First-principles data

## Sc2 Te3 (R-3, rhombohedral), (11-20) face, t_film = 7.0 Å
DFT-r2SCAN results
conduction band minimum below the vacuum level: 4.57 eV